Compound	Symmetry	Functional	Remark	Optical absorption edge at 1 μm⁻¹ (direct transitions only) [eV]	Calculated absorption onset energy minus bandgap [eV]	Optical absorption edge at 10 μm⁻¹ (direct transitions only) [eV]	Optical absorption coefficient for vertical transitions at a wavelength of 589 nm [per μm]	Maximum theoretical PV efficiency for a 0.5-micrometer-thick absorber (direct absorption only) [%]
C3H8NO5P	P21/c, no. 14	r2SCAN+rVV10 shifted to the HSE06 gap	-	7.23	0.11	8.12	0.00	0.0
KSmHP3O10	P-1, no. 2	r2SCAN shifted to the HSE06 gap	4f levels left out	8.06	0.63	8.57	0.00	0.0
Rb3V(PO4)2	P-3m1	r2SCAN+U shifted to the HSE06 gap	-	3.27	0.19	4.61	0.00	1.2
C26H36B10O8	P-1, no. 2	r2SCAN+rVV10 shifted to the HSE06 gap	-	4.54	0.10	4.58	0.00	0.0
NaLa2BiO6	P21/c, no. 14	r2SCAN shifted to the HSE06 gap	-	4.12	0.17	4.26	0.00	0.0
Li4MnCr3(PO4)4	Pm, no. 6	r2SCAN+U shifted to the HSE06 gap	-	3.52	0.03	7.52	0.00	1.0
CsGaThS4	P21/m, no. 11	r2SCAN+rVV10 shifted to the HSE06 gap	-	3.66	0.60	3.86	0.00	0.9
Be2SeS	I-42d, no. 122	r2SCAN shifted to the HSE06 gap	-	5.13	1.44	6.14	0.00	0.0